DFT results

formula & space group & system & theory & remark & result & expt. \\
\hline
Ni$_{2}$W$_{3}$ & C2/m & - & PBEsol & - & ρ 16.42 g/cm3; ⟨d$_{NN}$⟩ 2.534 Å; lattice parameter a 12.38 Å; b-axis lattice constant 4.273 Å; c 2.610 Å; β angle of the conventional unit cell 101.6 deg & - \\
La2NiZn & Amm2 & - & r2SCAN & - & lattice parameter a 4.563 Å; b-axis lattice constant 3.920 Å; c 11.43 Å; ρ 6.526 g/cm3; ⟨d$_{NN}$⟩ 2.786 Å; shortest bond length from Ni to its first coordination sphere 2.632 Å & - \\
ordered Mo$_{0.25}$W$_{0.75}$C & Cm & - & PET-OMat-S (machine-learned potential) & - & bulk modulus B$_{0}$ 189 GPa & - \\
Cd3SnSe4 & I-42m & - & r2SCAN & without LO-TO splitting & ω$_{max}$(Γ) 174 cm-1 & - \\
CH$_{4}$ & C2/c & pressure: 8 GPa & MS2 & - & calculated smallest valence-to-conduction band gap at the same k-point 9.031 eV & - \\
Bi$_{2}$Ba$_{2}$O$_{2}$S$_{3}$ & C2/m & -2.25% biaxial strain in (100), no Poisson relaxation & PBEsol & without LO-TO splitting & ω$_{max}$(Γ) 551 cm-1 & - \\
KNaMg2Si4O10F2 & C2/m & -1.5% uniaxial strain along [100] & r2SCAN & - & energy difference ΔE with respect to the unstrained lattice 1.843 meV atom⁻¹; applied uniaxial stress (σ > 0 for tension) -3.255 GPa & - \\
Ge$_{6}$STe$_{5}$ & P$\bar{3}$m1 & - & r2SCAN & - & mean atomic volume 25.4 Å³ per atom & - \\
beta-Mg$_{2}$Si & - & (001) biaxial strain, ε = +2% & mBJ & - & calculated band gap 0.46 eV & unstrained Mg2Si (cubic, Fm-3m): band gap 0.77 eV \\
ordered SnSe$_{0.5}$S$_{0.5}$ & Pm & - & PET-MAD-S 1.6 (machine-learned potential) & doubtful: it includes the strain energy of another functional's geometry & enthalpy of mixing ΔH$_{mix}$ from the P21/m end members SnS and SnSe 5.123 meV atom⁻¹ & - \\
Rh$_{2}$MgCaGe$_{2}$ & P$\bar{3}$m1 & - & PBEsol & - & ρ(300 K) 19.8 μΩ·cm & - \\
InZnAgSe$_{3}$ & Cm & - & r2SCAN & - & conduction-band effective mass 0.08 mₑ & - \\
Te$_{2}$Se & R3m & (0001) biaxial strain, ε = -1% & r²SCAN+D3(BJ) & - & lattice parameter a 4.023 Å; c 19.55 Å; ρ 6.075 g/cm3; ⟨d$_{NN}$⟩ 2.887 Å; shortest bond length from Te to its first coordination sphere 2.834 Å; maximum first-shell bond length around tellurium 2.995 Å & - \\
Ti2MoAlC2 & P63mc & - & PBEsol & - & bulk modulus B$_{0}$ 194 GPa & - \\
CsPS2 & R-3m & - & vdW-DF-C09 & - & heat of formation -0.67 eV atom⁻¹ & - \\
AlIr$_{2}$ZrY & I$\bar{4}$m2 & +2.4% uniaxial strain parallel to [001] & mBEEF & - & DOS within ~0.2 eV of E$_{F}$ 0.678 states/eV per atom; applied uniaxial stress (σ > 0 for tension) 3.408 GPa & - \\
TaMoGe2Si2 & C2/m & - & LDA (VWN) & - & DOS within ~0.2 eV of E$_{F}$ 0.286 states/eV per atom & - \\
B2Al4P5As & P3m1 & - & r2SCAN & - & heat of formation -0.35 eV atom⁻¹ & - \\
ordered Ga$_{0.75}$Al$_{0.25}$P$_{0.5}$As$_{0.5}$ & P3m1 & +0.8% uniaxial strain parallel to [1$\bar{1}$00] & optB88-vdW & - & mean atomic volume 22.2 Å³ per atom & - \\
GaTi & Pnma & - & PET-MAD-S 1.6 (machine-learned potential) & - & heat of formation -0.46 eV atom⁻¹ & - \\
InVZr$_{2}$ & P4/mmm & in the Zr$_{2}$TaIn lattice & r2SCAN & doubtful & total magnetic moment per atom 0.44 Bohr magnetons per atom & - \\
BiSbSiO5 & Cm & - & PBEsol & - & arithmetic mean of the Voigt and Reuss shear moduli 46.88 GPa; E$_{VRH}$ 115.6 GPa; highest Γ-point phonon frequency of the simulation cell 1022 cm-1; enthalpy of mixing ΔH$_{mix}$ from the Cmc21 end members Bi$_{2}$SiO$_{5}$ and Sb$_{2}$SiO$_{5}$ 2.072 meV atom⁻¹; VRH Poisson's ratio 0.233; polycrystalline longitudinal elastic wave velocity v$_{l}$ 4.491 km s⁻¹ & - \\
GaAsSSe$_{3}$ & P1 & - & HSE06 & doubtful & harmonic mean of the directional hole effective masses 0.534 mₑ & - \\
MoCoTi & Imma & - & PET-OMat-S (machine-learned potential) & - & lowest zone-center optical phonon frequency (negative if imaginary) 74.55 cm-1 & - \\
Cu$_{2}$SrO$_{2}$ & I4$_{1}$/amd & -1% uniaxial strain parallel to [001] & r2SCAN & without LO-TO splitting & ω$_{max}$(Γ) 617 cm-1 & - \\
Mg2CdZnS4 & R3m & - & r2SCAN & - & calculated band gap 1.54 eV & - \\
4H-SnS2 & P63mc & - & r²SCAN+D3(BJ) & - & lowest zone-center optical phonon frequency (negative if imaginary) 26.53 cm-1 & - \\
VTi$_{2}$Si$_{3}$ & Amm2 & (100) biaxial strain, ε = -0.8% & r2SCAN & - & lowest zone-center optical phonon frequency (negative if imaginary) 162.6 cm-1 & - \\
Zr$_{2}$MgO$_{5}$ & Cmcm & - & r2SCAN & - & mean atomic volume 13.5 Å³ per atom & - \\
KHBr2 & P63/mmc & - & LDA & - & ⟨ε$_{∞}$⟩ 2.414; static refractive index n(0) averaged over directions 1.554; birefringence Δn (n$_{e}$ − n$_{o}$) 0.265 & - \\
ZrPbSc$_{2}$O$_{6}$ & R3 & - & HSE06 & - & mean atomic volume 13.0 Å³ per atom & - \\
Ga$_{4}$B$_{2}$As$_{5}$Sb & P3m1 & - & PBE0 & - & calculated band gap 1.13 eV & - \\